First-principles data

## rhombohedral Y2Au3Si in No. 166
HSE12s results
theoretical electronic band gap: 0.0 eV

## monoclinic CdN6 in No. 5, at 5 GPa
DFT-r2SCAN results
static dielectric constant: 16

## monoclinic GaTaO4 in No. 12
DFT-PBEsol results
static dielectric constant: 14

## orthorhombic Co4HfTaSi4 in No. 65
DFT-r2SCAN results
average volume per atom: 13 Å³/atom